Simulation summary

Within r²SCAN+rVV10, atomic O adsorbed on hydroxylated α-Al2O3(0001), with 15.3 bridging OH per nm² (coverage 0.73 per nm²) is found to have a shortest bond from adsorbed O to substrate O of 1.48 Å and a d_min(H···O) for O-H···O hydrogen bonds donated by the surface of 1.82 Å.